AgC4N3 (silver tricyanomethanide) (Ima2) by r2SCAN, of the electrons alone, at long wavelengths => index of refraction (n) 1.774, birefringence 0.274
Rb2LiLaF6 (Fm-3m) by r2SCAN, of the electrons alone, at long wavelengths => index of refraction (n) 1.479, birefringence 0.000
CsWAsO6 (P312) by r2SCAN, of the electrons alone, at long wavelengths => index of refraction (n) 1.862, birefringence 0.361
Cs2PoSe2 (Immm) by r2SCAN, of the electrons alone, at long wavelengths => index of refraction (n) 2.508, birefringence 1.156
CaV2O6 (C2/m) by r2SCAN, of the electrons alone, at long wavelengths => index of refraction (n) 1.934, birefringence 0.247
Ra2PdZrO6 (Fm-3m) by r2SCAN, of the electrons alone, at long wavelengths => index of refraction (n) 2.612, birefringence 0.000
Cs2Te3 (Cmc21) by r2SCAN, of the electrons alone, at long wavelengths => index of refraction (n) 2.538, birefringence 0.989
KGe3TaO9 (P-6c2) by r2SCAN, of the electrons alone, at long wavelengths => index of refraction (n) 1.734, birefringence 0.086
Rb2Ti6O13 (rubidium hexatitanate) (C2/m) by HSE06, of the electrons alone, at long wavelengths => index of refraction (n) 1.844, birefringence 0.378
CaO2 (calcium peroxide) (C2/c) by r2SCAN, of the electrons alone, at long wavelengths => index of refraction (n) 1.786, birefringence 0.197; vs experiment: CaO2 (tetragonal, I4/mmm): refractive index 1.895 (at 589 nm)
ordered Cs0.25Rb0.25Na0.5O (P-3m1) by r2SCAN, of the electrons alone => index of refraction (n) 1.656, birefringence 0.175
CsTaB2O6 (Amm2) by r2SCAN, of the electrons alone, at long wavelengths => index of refraction (n) 1.804, birefringence 0.046
LiTlCdO3 (C2/m) by r2SCAN, of the electrons alone => index of refraction (n) 2.330, birefringence 0.143
Na2Sr2Ti4VSi2O16(PO4) (P1) by r2SCAN, of the electrons alone, at long wavelengths => index of refraction (n) 2.036, birefringence 0.247
La2BiO4Br (P4mm) by r2SCAN, of the electrons alone => index of refraction (n) 2.167, birefringence 0.190
LiBiSe2 (I41/amd) by r2SCAN, of the electrons alone, at long wavelengths => index of refraction (n) 4.630, birefringence 1.893
Sm3NbO7 (Amm2) by r2SCAN, of the electrons alone, at long wavelengths => index of refraction (n) 2.130, birefringence 0.032
RbAlO2 (rubidium aluminate) (Fd-3m) by r2SCAN, of the electrons alone, at long wavelengths => index of refraction (n) 1.630, birefringence 0.000
SrLa2O4 (Pnma) by r2SCAN, of the electrons alone, at long wavelengths => index of refraction (n) 2.044, birefringence 0.039
ordered Na0.5Li1.5ZrN2 (P-3m1) by r2SCAN, of the electrons alone, at long wavelengths => index of refraction (n) 2.598, birefringence 0.409
Na2Be3O4 (R32) by r2SCAN, of the electrons alone, at long wavelengths => index of refraction (n) 1.649, birefringence 0.003
K2NbSbO6 (I4/mmm) by HSE06, of the electrons alone, at long wavelengths => index of refraction (n) 2.060, birefringence 0.014
RbCdScTe3 (R3m) by r2SCAN, of the electrons alone, at long wavelengths => index of refraction (n) 2.619, birefringence 0.357
Li2BeZnAs2 (P-4m2) by r2SCAN, of the electrons alone, at long wavelengths => index of refraction (n) 2.993, birefringence 0.369
SrAlTcO6 (P312) by r2SCAN, of the electrons alone, at long wavelengths => index of refraction (n) 2.113, birefringence 0.260
Tl2BiInS4 (P2/m) by r2SCAN, of the electrons alone, at long wavelengths => index of refraction (n) 3.268, birefringence 0.151
rutile-type zirconia by PBEsol, of the electrons alone => index of refraction (n) 2.268, birefringence 0.140; vs experiment: ZrO2 (baddeleyite, P21/c): size of the birefringence 0.07 (single crystal, at 589 nm); ZrO2 (phase not stated): refractive index 2.2 (at 633 nm)
Au3TaTe4 (P-43m) by PBEsol, of the electrons alone, at long wavelengths => index of refraction (n) 3.269, birefringence 0.000
LuBeF5 (Pnma) by r2SCAN, of the electrons alone, at long wavelengths => index of refraction (n) 1.461, birefringence 0.030
2H-LiNbSe2 (P63/mmc) by r2SCAN, of the electrons alone, at long wavelengths => index of refraction (n) 3.569, birefringence 1.223
LiZr2N3 (C2/m) by r2SCAN, of the electrons alone, at long wavelengths => index of refraction (n) 3.036, birefringence 0.104
LiTaN2 (I41/amd) by r2SCAN, of the electrons alone, at long wavelengths => index of refraction (n) 3.150, birefringence 0.308